When MgZn₂Te₃ [No. 9] is calculated with DD-RSH-CAM with spin-orbit coupling, the computed Eg^dir − Eg (DD-RSH-CAM) is 0.00 eV.
When defect chalcopyrite ZnGa₂Se₄ is calculated with DD-RSH-CAM with spin-orbit coupling, the computed Eg^dir − Eg (DD-RSH-CAM) is 0.00 eV.
When YHfF₇ [No. 4] is calculated with DD-RSH-CAM with spin-orbit coupling, the computed Eg^dir − Eg (DD-RSH-CAM) is 0.02 eV.
When MgSiSbP [No. 24] is calculated with DD-RSH-CAM with spin-orbit coupling, the computed Eg^dir − Eg (DD-RSH-CAM) is 0.00 eV.
When BaIn2Te4 [Cccm] is calculated with DD-RSH-CAM with spin-orbit coupling, the computed Eg^dir − Eg (DD-RSH-CAM) is 0.32 eV.
When clinobarylite (BaBe₂Si₂O₇) is calculated with DD-RSH-CAM with spin-orbit coupling, the computed Eg^dir − Eg (DD-RSH-CAM) is 0.34 eV.
When La₃Ga₃Al₂SnO₁₄ [No. 150] is calculated with DD-RSH-CAM with spin-orbit coupling, the computed Eg^dir − Eg (DD-RSH-CAM) is 0.18 eV.
When cotunnite HfO2 [Pnma] is calculated with DD-RSH-CAM with spin-orbit coupling, the computed Eg^dir − Eg (DD-RSH-CAM) is 0.00 eV.
When Sn(SeO₄)₂ [No. 15] is calculated with DD-RSH-CAM with spin-orbit coupling, the computed Eg^dir − Eg (DD-RSH-CAM) is 0.00 eV.
We ran DD-RSH-CAM with spin-orbit coupling on MgZr₂O₅ [No. 63] and found that its computed Eg^dir − Eg (DD-RSH-CAM) is 0.14 eV.
We ran DD-RSH-CAM with spin-orbit coupling on La₂Hf₂O₇ pyrochlore and found that its computed Eg^dir − Eg (DD-RSH-CAM) is 0.00 eV.
We ran DD-RSH-CAM with spin-orbit coupling on CuAlTeSe [No. 9] and found that its computed Eg^dir − Eg (DD-RSH-CAM) is 0.00 eV.
We ran DD-RSH-CAM on BN [No. 42] and found that its computed Eg^dir − Eg (DD-RSH-CAM) is 1.39 eV.
We ran DD-RSH-CAM with spin-orbit coupling on chalcopyrite MgSiAs₂ and found that its computed Eg^dir − Eg (DD-RSH-CAM) is 0.00 eV.
We ran DD-RSH-CAM with spin-orbit coupling on RbLaSe₄ [No. 125] and found that its computed Eg^dir − Eg (DD-RSH-CAM) is 0.69 eV.
We ran DD-RSH-CAM with spin-orbit coupling on ZnCN₂ [No. 122] and found that its computed Eg^dir − Eg (DD-RSH-CAM) is 0.42 eV.